formula  system  method  remark  result
HCOOH* dissociation to COOH* + H* on CO/Rh(111) with 6.0 CO species/nm²  1.01 nm² surface supercell  r2SCAN+rVV10//rev-vdW-DF2  not checked against measurements; the slab's lower magnetic state isn't used  reaction energy at infinite separation of the adsorbed species -0.52 eV
BH2OC(CH3)(CHC(CH3)(O))(a) → BHOC(CH3)(CHC(CH3)(O))(a) + H(a) on ruthenium(10-11)  -  rev-vdW-DF2  not checked against measurements  reaction energy at infinite separation of the adsorbed species -0.38 eV
the reaction Al(N(CH3)2)(acac)* → Al(acac)* + N(CH3)2* on Al/Co-terminated CoAl(110)  acac: acetylacetonate  optB88-vdW//rev-vdW-DF2  this method puts whole depositions too far uphill  reaction energy at infinite separation of the adsorbed species 0.54 eV
Si(100)-(2×1), with one H on each dimer atom  reaction Si-H* + MoO2Cl2 → Si-Cl* + MoHO2Cl, 1.18 nm² cell  r2SCAN+rVV10  not checked against measurements  reaction energy from the separated reactants to the adsorbed products 0.08 eV; ΔEr for non-interacting reactants going to non-interacting products 0.55 eV; energy of desorption of the volatile product 0.48 eV
the reaction C2H6* → 2 CH3* on Mo(321)  -  RPBE//rev-vdW-DF2  not checked against measurements  reaction energy at infinite separation of the adsorbed species -0.91 eV
bare α-quartz SiO2(0001), closed by siloxane bridges  reaction HfCl4 → HfCl3* + Cl* (dissociative adsorption), 1.44 nm² cell  RPBE//r2SCAN+rVV10  not checked against measurements; may be largely strain  energy of reaction, from isolated reactants to product 4.01 eV
elementary step CCHCHCCCH2CC* + * → CCHCHCCCHCC* + H* on Ir(211)  -  optB88-vdW//rev-vdW-DF2  not checked against measurements  reaction energy at infinite separation of the adsorbed species 0.15 eV
Al(CH3CH(CH2)CH3)F2* → AlF2* + CH3CH(CH2)CH3* on the Al-terminated Al3Ti(110) surface  -  r2SCAN+rVV10//rev-vdW-DF2  this method puts whole depositions too far uphill  reaction energy at infinite separation of the adsorbed species 0.64 eV
α-AlF3(01-12) at its sixfold-coordinated site  ligand transfer F* + Hacac → acac* + HF, which hands acac to a top Al atom (originally bonded to 6 F), surface unit cell of 1.92 nm²  rev-vdW-DF2//r2SCAN+rVV10  not checked against measurements; the product has a lower form  energy change of reaction, separated reactants to products after desorption -0.54 eV; E_des(product) 1.44 eV
pristine W(110)  reaction AlMe2(OiPr) → AlC4H10O* + CH3* (AlMe2(OiPr) = isopropoxodimethylaluminium) at a full inhibitor layer of aniline (bound by aniline → C6H6N* + ½ H2; 2.0 per nm²), less one molecule per cell,, 1.48 nm² surface unit cell  optB88-vdW//r2SCAN+rVV10  not checked against measurements  reaction energy from the separated reactants to the adsorbed products -2.70 eV
amorphous MoO3 with 4.1 OH per nm² (a model of molybdenum's native oxide)  reaction O-H* + MoOF4 → O-MoOF3* + HF, 1.46 nm² cell  ωB97M-V//r2SCAN+rVV10  not checked against measurements; one patch of a glass that a learned potential made; other bonds change too; the product isn't quite the equation's  ΔEr for non-interacting reactants going to non-interacting products 0.43 eV
otherwise clean GaAs(001)-β2(2×4) surface  reaction C2H5* → H* + C2H4(g) (β-hydride elimination; the group's β H atom goes to a surface As atom that is bonded to its site) at a threefold atom at the trench's edge and the dimer atom that it bears (Ga-C2H5 and bare As), surface cell area 2.55 nm²  rev-vdW-DF2//r2SCAN+rVV10  not checked against measurements  reaction energy to the separated products 1.44 eV; reaction energy, final state = products on the surface before desorption 1.17 eV; energy required to desorb the gaseous product 0.28 eV
FSG dielectric (SiOF) with [F] = 7 at.% (Si36F8O68)  reaction Si-O + NH3 → Si-NH2 + H-O of one molecule with one Si-O bond, a single typical 1.62 Å bond between the attacked Si (bound to 4 O) and the leaving O (bound to 2 Si, bond angle 142°)  r2SCAN on r2SCAN+rVV10 geometries  the same calculation in r2SCAN+rVV10 missed its lab check on reaction energies; the glass is a bond-switching model  energy of reaction from the separated gas molecule and glass, negative when energetically favored 1.07 eV
bond scission of adsorbed Mo(CO)2 that gives Mo(CO)* and CO* on Si-terminated MoSi2(112) with the tetragonal crystal structure  -  r2SCAN+rVV10//rev-vdW-DF2  this method puts whole depositions too far uphill  reaction energy at infinite separation of the adsorbed species 1.31 eV
amorphous HfO2 with 6.7 OH/nm²  reaction [C6H5S]* + Hf(NMe2)4 → NMe2* + [C6H5S]Hf(NMe2)3 (Hf(NMe2)4 = tetrakis(dimethylamido)hafnium) at a full inhibitor layer of benzenethiol (bound by PhSH + OH* → C6H5S* + H2O; 4.2 per nm²), less one molecule per cell,, 1.19 nm² surface unit cell  HSE06-D3(BJ)//r2SCAN+rVV10  not checked against measurements; one patch of a glass that a learned potential made; the separated products may be too high  ΔEr for non-interacting reactants going to non-interacting products 0.09 eV
bare tetragonal W2N(001), of the β-Mo2N type  reaction SiMe3(NMe2) → C5H14NSi* + H* (by C-H scission, on the surface's metal atoms; SiMe3(NMe2) = (dimethylamino)trimethylsilane), 1.46 nm² cell  RPBE//r2SCAN+rVV10  not checked against measurements; its electronic state is in doubt; the slab has a lower form  reaction energy with the products still adsorbed and the surface annealed, referenced to the separated reactants -0.28 eV
the reaction TaBr5* + AlI3* → AlBrI3* + TaBr4* on Al-terminated Al3Ta(110)  -  rev-vdW-DF2  this method puts whole depositions too far uphill; a bond is so stretched that an adsorbate may be little more than its pieces  reaction energy at infinite separation of the adsorbed species -0.57 eV
cyclo[CH2CH2CH2CH2CHCH]* → cyclo[CH2CH2CH2CHCHCH]* + H* on the Al-terminated (100) surface of RuAl  -  rev-vdW-DF2  not checked against measurements  reaction energy at infinite separation of the adsorbed species -0.08 eV
reaction TiCp(NH)Cl3* → TiCpCl3* + NH* on N/Ti-terminated TiN(100)  -  optB88-vdW//rev-vdW-DF2  this method puts whole depositions too far uphill  reaction energy at infinite separation of the adsorbed species 1.64 eV
hydrogen-covered Si0.25Ge0.75 (001) surface with 2×1 periodicity, apart from the reaction site  reaction Cl* + H* → HCl(g) (recombinative desorption) at the two atoms of one dimer (Si-Cl and Si-H), surface cell area 2.51 nm²  RPBE//r2SCAN+rVV10  not checked against measurements; one random arrangement of the alloy  reaction energy to the separated products 2.42 eV; reaction energy, final state = products on the surface before desorption 2.38 eV; energy required to desorb the gaseous product 0.04 eV
elementary step SiCl3CH3* + * → SiCl2CH3* + Cl* on NiSi2(111) with Si termination  -  rev-vdW-DF2  not checked against measurements  reaction energy at infinite separation of the adsorbed species -0.90 eV
conversion of adsorbed AlH(CH3)2 and adsorbed CuCl into adsorbed AlH(CH3)2Cl and adsorbed Cu on Al-terminated θ-CuAl2(001)  -  optB88-vdW//rev-vdW-DF2  this method puts whole depositions too far uphill; an adsorbate has partly split; the surface itself rearranges  reaction energy at infinite separation of the adsorbed species -0.15 eV
pristine Cu(111)  reaction C6H4N3* + H2O → benzotriazole + OH* at a full inhibitor layer of benzotriazole (bound by benzotriazole → C6H4N3* + ½ H2; 4.7 per nm²), 1.48 nm² surface unit cell  r2SCAN+rVV10  this method missed its lab check on layers' densities and losses; other bonds change too  ΔEr for non-interacting reactants going to non-interacting products 0.84 eV; energy of desorption of the volatile product 1.33 eV
a-Si3N4 with 4.3 NH2/nm² and 4.3 NH/nm²  reaction NH2* + OctSH → C8H17S* + NH3 (OctSH = 1-octanethiol), 2.33 nm² surface unit cell  optB88-vdW//r2SCAN+rVV10  not checked against measurements; its edge-sharing tetrahedra may be unusually reactive; one patch of a glass that a learned potential made; the slab has a lower form  reaction energy from the separated reactants to the adsorbed products -1.17 eV; ΔEr for non-interacting reactants going to non-interacting products -0.61 eV; energy of desorption of the volatile product 0.55 eV